Computed values

ZnSe (zinc monoselenide) [No. 216], shear displacement of 1/2[1-10] across the (111) slip plane, shuffle set, free-hole concentration of 10×10²⁰ cm⁻³ by r²SCAN (remark: not checked against measurements) => unstable stacking-fault energy, also relaxed sideways 732 mJ/m², position of the unstable stacking fault as a fraction of the slip vector (normal and lateral relaxation) 0.5